DFT results

MgCrO4 (P21/c) / GAM / CBM effective mass: 4.13 m_e
LiRbHgTe (F-43m) / TASK / CBM effective mass: 0.40 m_e
Ga2BP3 (I-4m2) / GGA-PBEsol / CBM effective mass: 0.33 m_e
Cs2SrH4 (I4/mmm) / GGA-PBEsol / CBM effective mass: 0.68 m_e
Y5LuN6 (C2/m) / r²SCAN (remark: doubtful) / CBM effective mass: 0.20 m_e
Ba3PCl3 (Pm-3m) / BEEF-vdW / CBM effective mass: 0.48 m_e
K3Ta2NbO9 (Cmmm) / GGA-PBEsol / CBM effective mass: 0.39 m_e
LuClI2 (P21/m) / HSE06+D3(BJ) (remark: doubtful) / CBM effective mass: 0.78 m_e
K2ThSnSe4 (P2/m) / r2SCAN+D3(BJ)-ATM / CBM effective mass: 0.89 m_e
LiHg2GaTe4 (I-42m) / HSE / CBM effective mass: 0.10 m_e
K2MgGeSe2S2 (C2) / GGA-PBEsol / CBM effective mass: 0.58 m_e
ordered Ba0.25Sr0.75S (P4/mmm) / DFT-LDA (remark: doubtful) / CBM effective mass: 0.40 m_e
Y2Na2S2TeSe (Amm2) / r2SCAN+D3(BJ) / CBM effective mass: 0.41 m_e
HfSn2C3 (P3m1) / GLLB-SC / CBM effective mass: 0.61 m_e
In2Al2SSe3 (Cm) / r2SCAN+D3(BJ) (remark: doubtful) / CBM effective mass: 0.48 m_e
MgZrSe2 (P6_3/mmc) / MS1 / CBM effective mass: 0.59 m_e
KCaBN2 (I-4m2) / r²SCAN / CBM effective mass: 0.52 m_e
TiSn2S4Se2 (P-3m1) / DFT-LDA (remark: doubtful: the gap is so narrow that the bands may be inverted) / CBM effective mass: 0.68 m_e
ZnSiSb2 (I-42d) / HISS (remark: doubtful) / CBM effective mass: 0.45 m_e
Ga2Al2As3Sb (C2) / optB86b-vdW / CBM effective mass: 0.06 m_e
BeZn4Se5 (I-4) / MGGAC / CBM effective mass: 0.20 m_e
ordered Rb2Se0.5Te0.5 (P4/mmm) / mBJ / CBM effective mass: 0.43 m_e
CsAuZnTe2 (Cmme) / r²SCAN (remark: doubtful) / CBM effective mass: 0.31 m_e
ZnPbP2 (I-42d) / HSE / CBM effective mass: 0.04 m_e